crystal	symmetry	system	functional	remark	result
reaction Hf(CH3)2Cp2* → Hf(cyclo[CCHCHCHCH])(CH3)2(Cp)* + H* on Hf/N-terminated HfN(100)	-	-	RPBE//rev-vdW-DF2	an adsorbed state has a lower form, perhaps behind a barrier; the saddle has no imaginary mode on a rigid slab; the reactant is unbound in this method, so this means little	activation barrier relative to the adsorbed reactant 0.96 eV
gaseous MgCp2(NH3)⁺	-	doublet, cation of: amminebis(cyclopentadienyl)magnesium	ωB97X-D3(BJ)	-	zero-point energy 5.583 eV
CoSi2	Fm-3m	(111) cleavage through a layer of substitutional In on Si sites, CaF2-type structure, coverage 2.05 In nm⁻² or 1 per 4 2D primitive cells, neutral supercell, fracture between atomic layers separated by 1.53 Å, both surfaces Si-terminated, reference with In already in the crystal	r2SCAN meta-GGA	-	q_Bader(In) 0.58 e; shortest In-Co interatomic distance 2.446 Å; dilation normal to the plane of the sheet 0.13 Å
Li-V codoped zincblende AlN with 12.5% and 12.5% of the cations replaced, respectively	-	σ = 0, single SQS configuration, Al36Li6V6N48	r2SCAN+rVV10	not checked against measurements	lattice parameter a 4.393 Å
NH2 adsorbed on the mixed aluminum/cobalt-terminated (110) face of CoAl already covered with 3.3 iodine atoms per square nanometer	-	slab cell with a surface area of 0.91 nm²	optB88-vdW//rev-vdW-DF2	the same calculation in rev-vdW-DF2 missed its lab check on clean surfaces	formation energy referenced to gas-phase NH3 and H2 -0.79 eV; change in adsorption energy relative to the clean surface (positive = weaker binding) -0.13 eV
O interstitial near the interfaces of a HfO2/SiO2/Si(110) gate stack	-	0.9 Å into the amorphous SiO2 from interface 3, the second interface of SiO2 with HfO2, bonded to 1 Hf + 1 O + 1 Si at charge 0, bonded to 1 Hf + 1 Si at charge -2	HSE06 hybrid DFT	one site in one model; one charge is only metastable; includes a wider rearrangement of the stack; not converged with the cell's size; this method missed its lab check; includes rebonding	ΔQ (0/-2) 26.1 amu^½ Å
reaction Rh(C2H4)2(acac)* → Rh(C2H4)(acac)* + C2H4* on Rh(111) precovered with 23.5 B per nm²	-	1.57 nm² cell, acac: acetylacetonate	harmonic transition-state theory on RPBE//rev-vdW-DF2	an adsorbed state may be short-lived; the layer has a lower arrangement that the search missed; the surface itself rearranges; the search may have missed a lower arrangement of the layer; may be too fast, as any rise to the separated fragments isn't counted; the reactant is unbound in this method, so this means little	lg(k_fwd/s⁻¹) at 200 °C 12.5; lg(k_fwd/s⁻¹) at 300 °C 12.6; lg(k_fwd/s⁻¹) at 400 °C 12.7
AlH(CH3)2Cl(ads) on RuAl(110) with Al/Ru termination	-	-	rev-vdW-DF2	some starts fell apart, so it may be short-lived	shortest adsorbate-to-substrate Al–Ru bond distance 2.61 Å; minimum Al(ads)-Al(surf) bond distance 2.73 Å; shortest adsorbate-to-substrate C–Ru bond distance 2.50 Å; shortest adsorbate-to-substrate Cl–Ru bond distance 2.57 Å; shortest adsorbate-to-substrate Cl–Al bond distance 2.58 Å; shortest adsorbate-to-substrate H–Ru bond distance 1.77 Å
V_O at the 180° (010) domain wall in orthorhombic Pca2_1 ZrO2	-	tetragonal motif maintained across the boundary, polar layers not offset, defect with charge 0 at (0.25, 0.25, 0.25) in the paraelectric parent cell, O site in 4-fold coordination, 54 Å² of boundary per defect, boundary motion via O ions shifting inside their own cation tetrahedra	LDA on r2SCAN+rVV10 geometries	not checked against measurements	overall migration barrier of the domain wall past the defect in the easier direction 0.222 eV; overall energy barrier for the domain wall to pass the defect, harder direction 0.223 eV
HfZrO4	Pc	hydrogen in an interstitial position neighboring tungsten at the hafnium position, polar orthorhombic phase, Hf and Zr in alternate (001) planes, charge +1, spin 1, about C1 symmetry, nucleus: H with 1 O at 0.97 Å, 1 W at 2.41 Å and 1 Zr at 2.41 Å, part of the defect, 2.41 Å from the atom with the most spin	HSE06 hybrid DFT	-	smallest-magnitude principal value of the ¹H hyperfine tensor 0.93 MHz; intermediate-magnitude principal value of the ¹H hyperfine tensor 1.12 MHz; ¹H principal hyperfine coupling constant (largest in magnitude) 15.0 MHz
hydroxylated m-HfO2(-111) (terminal OH 2.3 nm⁻², bridging OH 2.3 nm⁻²) with 4.6 nm⁻² of OH then replaced by F	-	one impact of a neutral 50 eV Ar atom, polar angle 0°, aim 0.1 Å from highest Hf, trajectory clearing F at 0.6 Å above the top by 1.88 Å and Hf at 0.4 Å below the top by 0.10 Å, T_slab = 0 K	r2SCAN molecular dynamics	the pseudopotentials make the closest collision's repulsion too high; one trajectory, not a mean	final kinetic energy of the remaining atoms after 429 fs 8.21 eV; final potential energy gain after 429 fs 12.03 eV; final energy loss to the surrounding solid through damping after 429 fs 8.91 eV
amorphous SiO2 with 4.1 Si-CH3 per nm²	-	one impact of a neutral 25 eV Xe atom, incident along the normal, aimed at a point 0.1 Å from the highest Si atom, on a line that passes 1.28 Å from H 1.7 Å above the top and 1.40 Å from C 0.8 Å above the top, slab at 0 K, depths below the host's highest atom, negative above it	r2SCAN molecular dynamics	one trajectory, not a mean; a learned potential made the glass	distance between the projectile and the closest atom at time 64.3 fs 2.02 Å; distance between the projectile and the closest atom at time 74.8 fs 2.13 Å; distance between the projectile and the closest atom at time 155.8 fs 2.31 Å; distance between the projectile and the closest atom at time 236.5 fs 2.45 Å; distance between the projectile and the closest atom at time 357.6 fs 3.35 Å; distance between the projectile and the closest atom at time 438.6 fs 3.73 Å
single Ir interstitial in amorphous SiO2 containing one OH group for every six Si atoms	-	charge state q = 0, arithmetic mean over cells	HSE06 on r2SCAN geometries	not checked against measurements; the glass is a bond-switching model; a lower path may be missing	energy barrier to migrate 10 Å from the most stable site 2.51 eV
the first transition state in the aqueous cleavage of the Si-O bond of Si(OSiH3)2(CH3)-OSiH3 (a cluster model of a low-k organosilicate) by water (helped by acetic acid)	-	3 further explicit waters, etchant at 1 mol/L, associative path; at this point: Si-O forms	ωB97M-V/SMD//B3LYP-D4	-	WBI of the Si–O bond to the leaving group 0.60; IAO atomic charge at the Si centre 1.77 e; IAO charge on the leaving O -1.02 e; WBI of the forming Si–O bond 0.25
a-In–Ga–Zn–O with cation ratio In:Ga:Zn = 1:3:2	-	O atom (bonded to 2 In and 2 Ga at 1.90 to 2.47 Å), pristine structure from quench run 6	HSE06 on r2SCAN geometries	such values missed their lab check; a learned potential made the glass	oxygen-17 quadrupolar coupling C_Q -3.39 MHz
gaseous CoS	-	name: cobalt monosulfide	G0W0@ωB97X-D3(BJ)//ωB97X-D3(BJ)	not checked against measurements	electron binding energy of occupied level 13, numbered downward from the highest with degenerate levels taken together 20.2 eV
bixbyite In2O3	Ia-3	missing oxygen atom neighboring tin at the indium position, In site, CN = 6 (O), d_avg = 2.19 Å, M = 1 μB (q = +2), 0 μB (q = +1)	DD-r2SCAN	one charge is never the lowest (negative U); the pair isn't bound at some charges; from an extrapolated curve; such values missed their lab check	Franck–Condon relaxation energy in charge state +1 after a vertical transition from charge state +2 0.68 eV; SHR in charge state +1, from the geometry of charge state +2 24
rutile TiO2	-	tungsten at the titanium position, N↑ − N↓ equivalent to 0 μB at q = +2 and 1 μB at q = +1	DD-r2SCAN	depends on the cell's size	(+/2+) defect level above the top of the valence band 3.06 eV; (+/2+) defect level below the bottom of the conduction band 0.42 eV
O vacancy near the interface of SiO2 on polar Al0.25Ga0.75N surfaces	-	N-face (000-1) Al0.25Ga0.75N/a-SiO2 interface 2, site 4.1 Å into the SiO2, bonded to 2 Si	HSE06 hybrid DFT	one site in one model; this method missed its lab check	a_iso (29Si, atom with the most spin, q = +1) -296.1 MHz
AuAl2	Fm-3m	freestanding 1.73 nm (111) film, atomic layers: 15, termination: Al on Au (both surfaces), as-cut outer layer spacing: 0.87 Å	RPBE on rescaled r2SCAN geometries	-	density of states at the Fermi level 0.432 states/(eV atom)
the aqueous cleavage of the Ge-Si bond of GeH2(OH)-SiH3 (a cluster model of SiGe) by water (helped by NH3)	-	3 further explicit waters, etchant at 1 mol/L, direct path with no adduct	PBE0-D3(BJ)/SMD//B3LYP-D4	this method missed its lab check	Gibbs free energy of association of the separated reactants into the reactant complex at 25 °C 18.3 kJ/mol; G_rel(TS1) for Ge-O formation, Ge-Si scission and H transfer (T = 25 °C, separated reactants = 0) 122.4 kJ/mol; G_rel of the intermediate after bond scission and attachment of a new group to the center (25 °C, reference: separated reactants) 104.1 kJ/mol; Gibbs free energy change from the isolated reactants to the second transition state (hydrogen transfer) at 25 °C 114.1 kJ/mol; relative free energy of the product complex (PC) at 25 °C, with the sum of the isolated reactants set to zero 9.5 kJ/mol
C on Si's site near the interface of Al2O3 on 4H-SiC(0001)	-	1.0 Å into the 4H-SiC from interface 1, the Si face, (0001), of 4H-SiC against Al2O3, at a site bonded to 3 C + 1 O	HSE06 hybrid DFT	one site in one model	integrated spin density in charge state -2 0.00 Bohr magnetons; closest-neighbor bond length of the C atom, to another C, charge state -2 1.652 Å; IAO charge on the carbon atom (q = -2) -0.23 e
amorphous In-Ga-Zn oxide (In:Ga:Zn = 3:1:1)	-	In atom (bonded to 6 O; 3.85 Å from the defect) at an O vacancy holding one H (charge -1; as H on metal; the missing O was bonded to 2 In and 2 Zn; nearest metals Zn at 1.8 Å, Zn at 1.9 Å, In at 2.1 Å, In at 2.6 Å and Zn at 3.7 Å)	HSE06 on r2SCAN geometries	such values missed their lab check, which had only other elements; a learned potential made the glass; it may ionize in a larger cell; metals trap two of the electrons, and in HSE06 such forms are almost never as stable as charge +1	indium-115 quadrupolar coupling C_Q 135 MHz
4H-SiC	P63mc	Si on C's site next to interstitial F, 4H polytype, charge 0, spin 1/2, on the hexagonal site of C, about Cs symmetry, nucleus: C with 4 Si at 1.86 to 1.90 Å, 3.17 Å from the atom with the most spin	HSE06 hybrid DFT	this charge is never the stable one	A(¹³C) principal value (smallest in magnitude) 14.5 MHz; intermediate-magnitude principal value of the ¹³C hyperfine tensor 14.8 MHz; ¹³C hyperfine tensor eigenvalue with the largest absolute value 33.6 MHz; core polarisation term of the ¹³C isotropic HFCC -6.40 MHz